DFT results

Pt9Cu3B5 (P-62m), v_Cu⁰ center, relative to the pure elements, supercell of 34 atoms by DFT (PBEsol) => formation energy 0.58 eV